Computed values

crystal; space group; system; theory; strain energy per atom [meV atom⁻¹]; mean in-plane stress σ∥ (positive = tensile) [GPa]
Cu3N; Pm-3m; +0.8% biaxial strain in the (110) plane; DFT-PBEsol; 0.855; 1.374